At the LAK on r²SCAN geometries level, an O atom (bonded to 2 Ga and 1 Zn; 2.67 Å from the defect) at an O vacancy holding one H (charge -1; as H on metal; the missing O was bonded to 1 Ga and 2 Zn; nearest metals Zn at 1.9 Å, Ga at 2.0 Å, Zn at 2.1 Å, Ga at 2.6 Å and Zn at 2.9 Å) in amorphous InGaZnO4 (remark: such values missed their lab check; a learned potential made the glass; metals trap two of the electrons, and in HSE06 such forms are almost never as stable as charge +1; includes a lasting rearrangement of the glass) shows a nuclear quadrupole coupling constant C_Q of ¹⁷O of 4.08 MHz. According to harmonic transition-state theory on rev-vdW-DF2, CH3OH* → CH3* + OH* on Mo(110) (remark: this method missed its lab check on barriers; a lower path, on which other bonds change too, may exist) has a log10 k_fwd (s⁻¹) at 200 °C of 3.6, a log10 k_fwd (s⁻¹) at 300 °C of 5.3, a log10 k_fwd (s⁻¹) at 400 °C of 6.5, a log10 of the reverse rate coefficient in s⁻¹ per surface site at 300 °C, for unit coverages of the reacting species of -11.9 and a reactive sticking coefficient at 300 °C (log10) of -3.8. According to HSE06-D3(BJ)//r²SCAN+rVV10, the etch step (*O)2SiF2 + PF5(g) → (*O)SiF3 + *OPF4 (PF5 breaking the Si-O back bond; once the site has reacted with 1 HF) on α-cristobalite SiO2(101) with 4.9 single silanols per nm² (1.63 nm² cell) (remark: not checked against measurements) has an energy change on adsorption of the intact reactant (negative if bound) of -0.29 eV, an E_rxn (product minus isolated reactants) of 0.43 eV and an energy change on forming the product from the separated reactants at the most favourable site identified of 0.28 eV. According to r²SCAN-D4/SMD//B3LYP-D4 with no outer waters, the aqueous conversion of [Cd(C6H5O7)(H2O)5]⁻ (capped trigonal prismatic, singlet, ligand bound by 1 alcohol OH and 1 carboxyl O, protonated at coordinated alcohol O) to [Cd(C6H5O7)(H2O)4]⁻ (capped octahedral, singlet, ligand bound by 1 alcohol OH and 2 carboxyl O, protonated at coordinated alcohol O) (balanced by liquid water; ligand, in any protonation state: citrate) (remark: not checked against measurements) has a standard Gibbs energy change at 25 °C of 3.1 kJ mol⁻¹. At the r2SCAN meta-GGA level, an ordered alloy with yttrium at a site fraction x = 1/8 on the gallium sublattice of gallium arsenide (GaAs) (F-43m) (neutral Ga7YAs8 cell of symmetry F-43m, in tension along [111], other stresses relaxed) shows a lateral strain ε_lat parallel to [1-10] at 1% axial extension of -0.3 %, a lateral strain ε_lat parallel to [1-10] at 2.5% axial extension of -0.6 %, a lateral strain ε_lat parallel to [1-10] at 5% axial extension of -1.2 %, a lateral strain ε_lat parallel to [1-10] at 7.5% axial extension of -1.7 %, a lateral strain ε_lat parallel to [1-10] at 10% axial extension of -2.1 % and a lateral strain ε_lat parallel to [1-10] at 12.5% axial extension of -2.5 %. According to DFT (PBEsol), a vacant Si site on the Pd/Si-terminated (0001) facet of Pd2Si (structure type Fe2P) (ideal cut, lowest-energy termination) (remark: not checked against measurements; the crystal distorts easily, so it may depend on the cell) has an effective energy of formation at 300 °C with respect to the bulk stoichiometric crystal of 0.86 eV. At the r2SCAN meta-GGA level, the polar Pca2₁ phase of ZrO2 with 6.25 cat.% Mg and compensating vacancies on 3.12% of O sites (stress-free, one quasi-random Zr30Mg2O62 cell) (remark: not checked against measurements) shows a BH of 192 GPa and a shear modulus (Voigt–Reuss–Hill average) of 87 GPa. At the r²SCAN+rVV10 level, the pristine monoclinic ZrO2(-111) slab after adding 6.8 HCl per nm² as adsorbate (1.33 nm² cell) (remark: a rebuilt layer, which a real surface needn't reach) shows a mean QTAIM (Bader) atomic charge in the starting surface, surface Zr subsequently bonded to 1 added Cl of 2.65 e, a mean net atomic charge (Bader) after modification, surface Zr with 1 added Cl neighbours of 2.65 e, an average backbond length to O before the modification for surface Zr bound to 1 of the added Cl (intact backbonds only) of 2.183 Å and a final mean length of surviving Zr–O back bonds at surface Zr coordinated by 1 added Cl of 2.146 Å.